Simulation summary

crystal; space group; system; functional; remark; result; measured
Cu9Mg2GaSn4Te16; P-4; -; r2SCAN+rVV10; -; E_form -0.27 eV atom⁻¹; -
rhombohedral InGeTe; R3̄m, #166; -; HSE06 hybrid DFT; -; computed band gap Eg 0.00 eV; -
CuHf15C6N10; Im-3m; no spin; r2SCAN meta-GGA; -; E_form -1.48 eV atom⁻¹; -
orthorhombic Rh₃BO₆; Pnma, #62; -; HSE06 hybrid DFT; -; computed Eg^dir 2.25 eV; -
Sr2[B(OH)4](PO4); I-4; -; HSE06 with spin-orbit coupling where it matters, over all directions; -; effective mass of electrons 0.50 m_0; -
monoclinic ZrTi₃O₈; P2/c, #13; -; r2SCAN meta-GGA; -; total magnetic moment per atom 0.00 μ_B/atom; -
cubic Zr₄Ni₄SnGe₃; P4̄3m, #215; (2 2 1) facet, NSP calculation; r2SCAN+rVV10; may be polar; surface energy σ 2.41 J/m^2; -
monoclinic Sb₂OSe₂; C2/m, #12; -; DD-r2SCANH with spin-orbit coupling; -; DD-r²SCANH direct–fundamental gap difference Eg,dir − Eg 0.10 eV; -
trigonal VS₂; P3, #143; -; r2SCAN+rVV10; -; E_form -1.03 eV atom⁻¹; -
orthorhombic Ca₃Pd₁₅Ag₂; Cmmm, #65; (0 2 1) facet; r2SCAN meta-GGA; -; work function Φ 4.15 eV; -
rhombohedral RbScTe₂; R3̄m, #166; NSP calculation; r2SCAN+rVV10; -; E_form -1.47 eV atom⁻¹; -
orthorhombic NbMoN₃; Cmcm, #63; (1 3 1) facet; r2SCAN meta-GGA; -; surface energy σ 1.44 J/m^2; -
Th3As4; R-3m; -; r2SCAN+rVV10; -; V/N 27.9 Å³/atom; -
B2S3; R-3; -; optB86b-vdW; -; E_form -0.36 eV atom⁻¹; B2S3 (phase not stated): formation enthalpy = -0.5232 eV/atom (298 K)
tetragonal TaIr₂AlSb₂; I4̄2d, #122; -; r2SCAN+rVV10; -; E_form -0.57 eV atom⁻¹; -
tetragonal NaCu₄O₅; I4/m, #87; -; DFT (PBEsol); -; "ρ 6.24 g cm⁻³; density of states at the Fermi energy 0.56 per eV per atom"; -
monoclinic Pd₄P₅S₃; P2₁, #4; -; r2SCAN meta-GGA; -; "ρ 5.32 g cm⁻³; formation energy ΔEcp relative to the most competing phases 78 meV/atom; atomisation energy per atom 3.95 eV atom⁻¹; density of states at the Fermi energy 0.28 per eV per atom"; -
tetragonal Sc₂HfPt₃SnSb₂; P4̄m2, #115; -; r2SCAN+rVV10; -; bulk modulus B0 136 GPa; -
monoclinic MgCd₂BeS₄; Pc, #7; -; HSE06 hybrid DFT; -; V/N 21.5 Å³/atom; -
Li3Mg2NbO6; Fddd; -; r2SCAN for the defects, against the other code's G0W0 band edges; -; "Fermi-level limit for hole doping measured upward from the one-shot GW valence band top 2.67 eV; n-type doping limit below the G0W0 CBM 1.68 eV"; -
triclinic Sr₃₂Ge₈N₃₁H; P1, #1; -; r2SCANh; -; total magnetic moment per atom 0.00 μ_B/atom; -
tetragonal KMnTe₂; I4̄m2, #119; -; r2SCAN meta-GGA; -; "largest atom-resolved magnetic moment 4.15 μ_B; magnetization 0.35 T; absolute spin polarisation at the Fermi level 100 %; energetic preference for ferromagnetism over the lowest-lying alternative ordering 33 meV per magnetic atom"; -
rhombohedral Be₅SeS₄; R3m, #160; -; HSE06+D3; -; computed band gap Eg 3.72 eV; -
CrW2N3; Cmcm; (110) surface; r2SCAN meta-GGA; -; surface energy σ 1.95 J/m^2; -
Zn2PN3; Cmc21; -; r2SCAN meta-GGA; -; total magnetic moment per atom 0.00 μ_B/atom; -
trigonal RbKHf₆Ti₉C₁₂O₆; P312, #149; face: (1 1 -4); r2SCAN meta-GGA; with most of the surface rearranged; {11−4} Wulff area fraction 38 %; -
monoclinic Fe₂Pt₃Al; P2₁/m, #11; -; r2SCAN meta-GGA; -; "ρ 14.27 g cm⁻³; formation energy ΔEcp relative to the most competing phases 1 meV/atom; atomisation energy per atom 5.59 eV atom⁻¹; density of states at the Fermi energy 0.21 per eV per atom"; -
hexagonal OsBr₃; P6₃/mcm, #193; -; r2SCAN+D3; -; V/N 26.6 Å³/atom; -
rhombohedral Ni₉Al₆Si₁₀; R3m, #160; -; r2SCAN meta-GGA; -; V/N 13.1 Å³/atom; -
monoclinic Li₁₂Mg₃Hf₂Zr₇N₁₈; Cm, #8; (0 1 0) facet; r2SCAN meta-GGA; -; ionization potential (IP) 4.02 eV; -
Ta4AgSe2; I4/mmm; -; r2SCAN+rVV10; -; V/N 18.1 Å³/atom; -
tetragonal LiCuP₂N₄; I4̄, #82; -; r2SCAN meta-GGA; -; "shear modulus G 113 GPa; E 282 GPa"; -